formula; symmetry; case; functional; remark; result
monoclinic BiSrO₃; -; -; r2SCAN meta-GGA; -; "minimum first-shell distance around Bi 2.129 Å; largest Bi–ligand distance in the first coordination shell 2.332 Å"
CuAuBi₂S₄; Pm, No. 6; -; DFT (PBEsol); -; "minimum first-shell distance around Bi 2.742 Å; largest Bi–ligand distance in the first coordination shell 3.410 Å"
In2SbBi; P21/m; -; DFT (PBEsol); -; "minimum first-shell distance around Bi 3.091 Å; largest Bi–ligand distance in the first coordination shell 3.106 Å"
Bi₂Na₂SO₃; Imm2, No. 44; at 2 GPa; DFT (PBE); doubtful; minimum first-shell distance around Bi 2.245 Å
Ta2Nb2AsBi3; C2; -; DFT-LDA; -; "minimum first-shell distance around Bi 2.760 Å; largest Bi–ligand distance in the first coordination shell 2.881 Å"
Sb₄Bi₃Br₃; C2/m, No. 12; -; DFT (PBE); -; "minimum first-shell distance around Bi 2.838 Å; largest Bi–ligand distance in the first coordination shell 3.235 Å"